DFT results

GeSb2S2Te2, substitutional Sn impurity at the Sb site (SnSb) (site 1 of 2) in a sheet, Sn doping level: 25% by r2SCAN => calculated widest gap in the density of states around EF 0.618 eV, calculated ε(lowest unoccupied) − ε(highest occupied) 0.000 eV
K3ZnHg2Sb3 in R32, rhombohedral by PBE+D3(BJ) => calculated band gap 0.00 eV
GaTe, Sb substituting for Te in a sheet, 1 in 18 by PBE+D3 (remark: doubtful: the moment doesn't fit the electron count, so bands are partly filled on this k-mesh) => net magnetic moment of the simulation cell (spin only) 0.502 μB, largest local magnetic moment (spin contribution) 0.169 μB
Hf6ZrC7 in R-3m, rhombohedral by AM05 (remark: doubtful: it includes the strain energy of another functional's geometry) => heat of formation -1.01 eV atom⁻¹
cuprite (cuprous oxide), (111)-oriented surface, thickness t = 9.8 Å by HSE03 => EA 3.94 eV [measured: Cu2O (cuprite, Pn-3m): electron affinity = 3.3 eV (approximate)]
MgIn3Pt4Zn4 in Pmm2, orthorhombic by PBEsol => electronic DOS in a window of about ±0.4 eV centered on the Fermi energy 0.287 states/eV per atom
LiNbO3-type lithium tantalate, (11-20)-oriented surface, thickness t = 7.8 Å by HSE06 => calculated min. direct gap 4.615 eV [measured: bulk LiTaO3 (R3c): smallest direct gap = 4.9 eV (298 K)]
NiAs-type MoN in P63/mmc, (10-10) surface, 5.0 Å film by PBE => work function 4.82 eV [measured: MoN (phase not stated): work function = 5.33 eV (capacitor top electrode material)]